Computed values

We ran r2SCAN ΔSCF on r2SCAN+rVV10 geometries on an Al atom (in a molecule with no bond to the surface; bonded to 3 C) of intact adsorbed Al2Me6 on (0001)-oriented α-Al2O3 with its surface hydroxylated to 15.3 bridging OH per nm² (θ = 0.73 nm⁻²) (remark: not checked against measurements; partly dissociated, with a bond stretched by over 18%) and found that its core-level Al 2p3/2 binding-energy shift (relative to Al bonded to 4 C in gaseous Al2Me6) is -2.13 eV, its initial-state part of the Al 2p3/2 shift (relative to Al bonded to 4 C in gaseous Al2Me6) is -1.41 eV and its final-state (screening) part of the Al 2p3/2 shift (relative to Al bonded to 4 C in gaseous Al2Me6) is -0.72 eV.